First-principles data

| crystal | space group | case | functional | remark | result |
|---|---|---|---|---|---|
| a-InGaZnO (In:Ga:Zn = 1:4:1) | - | Ga atom (with a share of the trapped electrons; neighbours O at 1.86, 1.91 and 2.05 Å; nearest metal Zn at 2.39 Å; 3.89 Å from the defect) at an O vacancy holding one H (charge -1; as H on metal; the missing O was bonded to 1 In, 1 Ga and 2 Zn; nearest metals Zn at 1.9 Å, Zn at 2.0 Å, Ga at 2.2 Å, In at 2.2 Å and Ga at 3.4 Å) | HSE06 on r2SCAN geometries | such values missed their lab check; a learned potential made the glass; metals trap two of the electrons, and in HSE06 such forms are almost never as stable as charge +1; includes a lasting rearrangement of the glass | nuclear quadrupole coupling constant C_Q of ⁷¹Ga 26.0 MHz; EFG tensor asymmetry 0.82 |
| the reaction Zr(CH3NCH2)(N(CH3)2)3* → Zr(N(CH3)2)3* + CH3NCH2* on Al-terminated D023-ZrAl3(110) | - | - | optB88-vdW//rev-vdW-DF2 | this method puts whole depositions too far uphill | ΔEr (each adsorbed species calculated separately) 0.16 eV |
| the reaction Rh(EtCp)(CO)2(g) → Rh(s) + cyclo[C(CHCH3)CHCHCHCH](g) + 2 CO(g) + 1/2 H2(g) | - | - | ωB97M-V with measured sublimation enthalpies | this method missed its lab check | ΔH_rxn(298 K) 1.44 eV |
| amorphous In-Ga oxide (In:Ga = 3:1) | - | O atom (bonded to 1 In and 2 Ga at 1.83 to 2.09 Å), defect-free, quenched sample 7 | HSE06 on r2SCAN geometries | such values missed their lab check; a learned potential made the glass | nuclear quadrupole coupling constant C_Q of ¹⁷O 5.28 MHz |
| m-O2Zr | - | complex of a Nb atom occupying a Zr lattice site and a Ga atom occupying a Zr lattice site, charge +1, spin 1/2, about C1 symmetry, nucleus: O with 1 Ga at 2.15 Å and 2 Zr at 2.27 to 2.31 Å, with the most spin | HSE06 hybrid DFT | a lower, rearranged state exists | ¹⁷O A_iso -48.9 MHz; uniaxial hyperfine constant b of the oxygen-17 nucleus (A∥ = a + 2b) -130 MHz; electric quadrupole interaction constant eQV_zz/h of O-17 -14.5 MHz; asymmetry parameter of the electric-field-gradient (EFG) tensor 0.26; spin density integrated over the atom's Voronoi cell 0.893 electrons; Ns↑ − Ns↓ in the atom's PAW sphere 0.013 electrons |
| Si0.5Ge0.5(100)(2×1) surface with one hydrogen atom bonded to each end of every dimer | - | C atom (in C9H24HfN3; bonded to 3 H and N; one of 3 alike) of the adsorbed product of the step Si-H* + Hf(NEtMe)4 → Si-Hf(NEtMe)3* + HNEtMe, coverage 0.82 per nm² | HSE06 ΔSCF on r2SCAN+rVV10 geometries | not checked against measurements; one random arrangement of the alloy; the product may have lower forms | core-level shift of C 1s, referenced to C bonded to 3 H and N in isolated Hf(NEtMe)4, mean of 4 such atoms -0.51 eV |
| single Rh adatom on the Au(111) surface | - | - | transition-state theory on r2SCAN+rVV10 | this method missed its lab check on barriers; functionals disagree on its spin; only a scale, as the barrier is under 3 kT | Γ_hop per path in the easiest direction at 250 °C 2.4e+11 s⁻¹; Γ_hop per path in the easiest direction at 400 °C 4.1e+11 s⁻¹ |
| intact Si–O bond close to the interface between amorphous SiO2 and the amorphous InGaZnO4 beneath it (model 2) | - | 0.8 Å into the amorphous SiO2 from interface 2, total charge 0, reaction: Si-O + H2 → Si-H + H-O | RPBE | one path at one site in one model; the climb out of an intermediate well exceeds this barrier; more than one step, with one saddle converged; no saddle lies above both ends; not checked against measurements | reverse activation energy 0.00 eV |
| a-InGaZnO (In:Ga:Zn = 3:1:1) | - | Zn atom (bonded to 4 O at 1.84 to 2.01 Å), defect-free, quenched sample 8 | HSE06 on r2SCAN geometries | such values missed their lab check; a learned potential made the glass; the sign means little, as η is near 1 | ⁶⁷Zn NQCC (C_Q) 20.8 MHz |
| bare Ir(111) substrate | - | ordered monolayer of the thiol C6H6S (R-SH → RS* + ½ H2, R = phenyl), 4.49 molecules per nm², 2 per cell | rev-vdW-DF2 | not checked against measurements; a thicker slab probably binds a little more strongly | average reaction energy per adsorbate (uncoated surface and gas as reference, negative = favourable) -1.73 eV; SAM formation energy per area vs the unfunctionalized surface and gas-phase precursor (favorable when negative) -7.8 eV/nm² |
| Al(iPr-amd)(C2H5) adsorbed on Al/Cu-terminated θ-CuAl2(101) | - | iPr-amd: N,N'-diisopropylacetamidinate | optB88-vdW//rev-vdW-DF2 | the same calculation in rev-vdW-DF2 missed its lab check | E_form using solid Al and CH4, NH3 and H2 gases as references 5.26 eV |
| Mo2C | Pbcn | dissolved Ir, rich limits set by the pure elements or spontaneous vacancies, ignoring other compounds | RPBE on r2SCAN geometries | the same calculation in r2SCAN missed its lab check | equilibrium activation energy for diffusion by the Mo vacancy mechanism, relative to its most stable site (Mo-rich limit) 4.66 eV; equilibrium activation energy Q for diffusion via Mo vacancies in the C-rich limit, measured from its lowest-energy site 4.39 eV |